Simulation summary

formula & symmetry & functional & remark & result \\
\hline
ordered Hf$_{0.5}$Ti$_{0.5}$Ni$_{3}$ & P-6m2 & r2SCAN & doubtful: the average over energy may be far from the value at the Fermi level itself, and can even change the other way & DOS near E$_{F}$ (about ±0.2 eV) 0.280 states/eV per atom \\
InAl3As3P & Pm & r2SCAN & - & calculated minimum direct band gap 1.716 eV \\